First-principles data

HZO (HfZrO₄) in Pc, Y_Zr–N_O complex, polar orthorhombic phase, Hf and Zr in alternate (001) planes, charge +1, at a 3-fold site of O, C1 symmetry by HSE06 at r²SCAN's lattice → d(N–O) at the defect 1.353 Å